Computed values

We ran r2SCAN+rVV10, from the Fermi surface on Pt₂DyGe₂ (space group No. 139) and found that its average Drude plasma frequency is 5.27 eV. When CdCs₂Te₂ (space group No. 72) is calculated with DFT-HSE06, the net magnetic moment μ is 0.0 μ_B/atom. When ReLa₂O₅ (space group No. 87) (gap: HSE06, wavelength: 589, thickness: 500) is calculated with r2SCAN with independent particles and HSE06's gap, the polarization-dependent absorption edge shift is 0.01 eV, the abs. coeff. (589 nm) is 0.00 per μm, the theoretical maximum solar cell efficiency for a film 500 nm thick is 13.2 % and the high-frequency dielectric constant ε∞ in the independent-particle approximation is 5.15. We ran r2SCAN+D4 on Sb₂S (space group No. 164) and found that its volume is 28 Å^3/atom.